Calculations on N2H4* on Mo(110) at an acac precoverage of 2.3 nm⁻² (1.75 nm² cell, acac: acetylacetonate) with rev-vdW-DF2 (remark: the layer has a lower arrangement that the search missed) yield a smallest bond length between N of the adsorbate and Mo of the surface of 2.27 Å, a longest intra-adsorbate N-H bond length of 1.04 Å and a N–N bond distance in the adsorbate of 1.46 Å.